## Fe-doped 2H-WSe2 monolayer (free-standing) with Fe replacing W and a neighbouring adsorbed H atom
hybrid DFT (HSE06) results
thermodynamically stable charge state with the Fermi level at mid-gap: 0.00 e
maximum stable defect charge q_max: 1 e
lower limit of the stable charge-state range: -1 e